Calculated properties

Cu (space group Fm$\bar{3}$m, no. 225), migration of the C interstitial by PBEsol + harmonic transition-state theory on rescaled r²SCAN geometries and vibrations (remark: the same calculation in r2SCAN missed its lab check on diffusivities) -> log10 of the diffusivity in m²/s (100 °C) -21.8, log10 of the diffusivity in m²/s (400 °C) -14.6, log10 of the diffusivity in m²/s (800 °C) -11.2, activation energy of diffusion (Arrhenius slope at 400 °C) 1.20 eV, log10 of the diffusion prefactor D0 in m²/s (400 °C) -5.6
Al-doped InGaZnO$_{4}$ (R3m, 11.1% of Zn sites substituted, 1.4×10²¹ cm⁻³), crystal with Ga and Zn in separate layers, periodic array of neutral dopants, at the undoped r2SCAN lattice, no spin-orbit coupling by r2SCAN (remark: not checked against measurements) -> Fermi level above the conduction band edge (undoped host with as many electrons in rigid bands) 1.338 eV, density of states at the Fermi level (undoped host with as many electrons in rigid bands) 2.1e+21 per eV per cm³
amorphous oxide of Ga and Zn in the atomic ratio 1:2, O atom (neighbours Ga at 1.85 Å (which has 4 O), Zn at 1.98 Å (4 O), Zn at 2.00 Å (4 O), Zn at 2.31 Å (4 O); 3.37 Å from the defect) at an O vacancy holding one H (charge +1; as H on metal; the missing O was bonded to 2 Ga and 1 Zn; nearest metals Ga at 1.8 Å, Zn at 1.9 Å, Zn at 2.5 Å, Ga at 3.2 Å and Zn at 3.6 Å) by r2SCAN (remark: not checked against measurements; a learned potential made the glass; includes a lasting rearrangement of the glass; without the cell's charged background, about 0.2 eV higher per unit of positive charge; with the core hole its sign may differ) -> initial-state O 1s binding-energy shift (relative to its element's mean in the defect-free film) 0.55 eV, initial-state O 1s binding-energy shift (relative to the same atom without the defect) 0.81 eV
a vacancy of Se beside a vacancy of Se in the same plane in free-standing monolayer GaSe by r²SCAN+rVV10 (remark: not checked against measurements) -> formation energy when neutral (from solid Se) 5.66 eV, formation energy when neutral (Ga-rich) 3.14 eV, formation energy when neutral (Se-rich) 5.66 eV